Calculated properties

Compound	Space group	Case	Theory	Remark	Isotropic hyperfine parameter a for zirconium-91 [MHz]
monoclinic ZrO2	P21/c	Ge on Zr's site next to interstitial F, charge 0, spin 1/2, about C1 symmetry, nucleus: Zr with 7 O at 2.08 to 2.36 Å and 1 F at 2.15 Å, 2.21 Å from the atom with the most spin	PBEsol on HSE06 geometries	a lower, rearranged state exists; the isotropic part is numerically unsure by about 3 MHz; the isotropic part lacks core polarization	10.3
ordered Hf$_{0.5}$Zr$_{0.5}$O$_2$	Pc, monoclinic	hafnium-site tungsten next to interstitial oxygen (W$_{\mathrm{Hf}}$–O$_{\mathrm{i}}$), polar orthorhombic phase, Hf and Zr in alternate (001) planes, charge -2, spin 1, about C1 symmetry, nucleus: Zr with 8 O at 2.06 to 2.87 Å, 3.51 Å from the atom with the most spin	PBEsol on HSE06 geometries	hardly checked against measurements for such a metal; the isotropic part is numerically unsure by about 3 MHz; the isotropic part lacks core polarization	-5.70